Computed values

| Crystal | System | Method | Remark | Theoretical intrinsic coercivity from the steepest slope of the polarization-reversal path, forward [MV/cm] | Homogeneous-switching coercive field from the path's steepest slope, backward [MV/cm] |
|---|---|---|---|---|---|
| polar orthorhombic (Pca21) ZrO2 with Al on 12.5% of the cation sites and compensating vacancies on 3.12% of the O sites, with the dopants filling adjacent cation planes in turn, normal to the polar phase's b axis | stress-free, Zr28Al4O62 cell, uniform polarization reversal with oxygen crossing the cation planes, through Pbcm | GGA-PBEsol | the same calculation in r2SCAN+rVV10 missed its lab check; the polar phase is strongly distorted; includes an atom's hop to another site; real films switch at far lower fields | 16.6 | 15.8 |
| Zn-substituted polar orthorhombic ZrO₂ with Zn on 3.12% of cation sites and 1.56% of the O sites vacant to compensate it | biaxially strained (-2%) (001) film, single Zr₃₁ZnO₆₃ SQS, coherent polarization reversal through the tetragonal structure | GGA-PBEsol | the same calculation in r2SCAN+rVV10 missed its lab check; real films switch at far lower fields | 8.5 | 6.7 |